Compound; Functional; Remark; Result
cubic dysprosium dihydride (111)/hexagonal Nb4AlC3 (0001) interface; r2SCAN+rVV10; -; "interfacial work of separation 2.45 J m-2; shortest distance across the interface 1.99 Å; Φ(DyH2) − Φ(Nb4AlC3) -1.61 eV"
fluorite-type PtIn2 (111)/hexagonal titanium diboride (0001) interface; r2SCAN+rVV10; -; "interfacial work of separation 3.03 J m-2; shortest distance across the interface 2.71 Å; Φ(PtIn2) − Φ(TiB2) -0.63 eV"
tetragonal copper gallium diselenide (110)/palmierite-type barium orthovanadate (01-12) interface; r2SCAN+rVV10; -; "interfacial work of separation 0.83 J m-2; shortest distance across the interface 1.90 Å; potential step due to the interface dipole 2.11 eV"
iron (110) on top of Ta-terminated tantalum nitride (0001) (tungsten carbide structure); r2SCAN+rVV10; -; "interfacial work of separation 5.42 J m-2; work of adhesion (capped at twice the metal surface energy) 5.42 J m-2; Young's contact angle 25 degrees; interfacial distance 2.27 Å"
β-KBiS2 (11-20)/cubic strontium titanate (100) interface; r2SCAN+rVV10; -; "interfacial work of separation 0.62 J m-2; shortest distance across the interface 2.19 Å; potential step due to the interface dipole -0.62 eV"
tetragonal molybdenum disilicide (001)/rhombohedral MgPdF6 (01-12) interface; r2SCAN+rVV10; this method failed a lab check: work of separation; interfacial work of separation 3.61 J m-2
orthorhombic V2B3 (010)/antiperovskite Ti3InN (100) interface; r2SCAN+rVV10; -; "interfacial work of separation 6.56 J m-2; shortest distance across the interface 2.00 Å; Φ(V2B3) − Φ(Ti3InN) 0.56 eV"
iridium (001) on top of platinum silicide (111) (MnP type); r2SCAN+rVV10; this method failed its lab check; "interfacial work of separation 4.24 J m-2; work of adhesion (capped at twice the metal surface energy) 4.24 J m-2; Young's contact angle 79 degrees"
δ-Ni2Si (101)/rhombohedral antimony telluride (0001) interface; r2SCAN+rVV10; this method failed a lab check: work of separation; interfacial work of separation 1.14 J m-2
orthorhombic iridium monosilicide (101)/cubic ruthenium aluminide (100) interface; r2SCAN+rVV10; -; "interfacial work of separation 5.23 J m-2; shortest distance across the interface 2.24 Å; Φ(IrSi) − Φ(RuAl) 0.73 eV"
cubic TmAu (100)/monoclinic HZO (001) [ferroelectric hafnia (100)] interface; r2SCAN+rVV10; this method failed a lab check: work of separation; interfacial work of separation 3.15 J m-2
Pb(111) on HfO2(001) (baddeleyite structure); r2SCAN+rVV10; this method failed a lab check: a work of adhesion's change between two substrates; "interfacial work of separation 0.47 J m-2; work of adhesion (capped at twice the metal surface energy) 0.47 J m-2; Young's contact angle 89 degrees"
platinum (111) on top of diplatinum silicide (101) (ThH2 type); r2SCAN+rVV10; -; "interfacial work of separation 3.02 J m-2; work of adhesion (capped at twice the metal surface energy) 3.02 J m-2; Young's contact angle 64 degrees; interfacial distance 2.15 Å"
titanium nitride (001) on top of alumina (0001) (corundum structure); r2SCAN+rVV10; this method failed a lab check: a work of adhesion's change between two substrates; "interfacial work of separation 1.10 J m-2; work of adhesion (capped at twice the metal surface energy) 1.10 J m-2; Young's contact angle 112 degrees"
hexagonal molybdenum disulfide (0001)/orthorhombic Bi2TeO5 (100) interface; r2SCAN+rVV10; -; "interfacial work of separation 0.34 J m-2; shortest distance across the interface 3.19 Å; potential step due to the interface dipole 0.07 eV"
fcc copper (100)/perovskite Ti3AlC (100) interface; r2SCAN+rVV10; -; "interfacial work of separation 3.06 J m-2; shortest distance across the interface 1.99 Å; Φ(Cu) − Φ(Ti3AlC) 0.10 eV"